Computed values

r2SCAN meta-GGA predicts that the (0001) surface of Sc8Ti9SnB36 in R-3m has a surface formation energy of 3.0 J/m^2.
r2SCAN, from the Fermi surface predicts that Co6 Ge1 Mn5 in Immm, orthorhombic has a ⟨ħω_p⟩ of 2.70 eV.